Calculated properties

Within DFT-r2SCAN, MgPt2In (I4/mmm) (+3% biaxial strain in the (001) plane) is found to have a strain perpendicular to the (001) plane of -4.183 %.
Within DFT-r2SCAN, tetragonal Cs$_{2}$I$_{4}$Se (I4/mmm, tetragonal) (+1.2% (001) biaxial strain) is found to have a strain perpendicular to the (001) plane of -0.993 %.
Within DFT-r2SCAN, tetragonal VAu$_{4}$ intermetallic (I4/mmm, tetragonal) (+3% (001) biaxial strain) is found to have a strain perpendicular to the (001) plane of -4.473 %.
tetragonal GeLaPRu$_{2}$ (I4mm, tetragonal) (+2% (001) biaxial strain) was studied in DFT-r2SCAN, where its strain perpendicular to the (001) plane equals -2.021 %.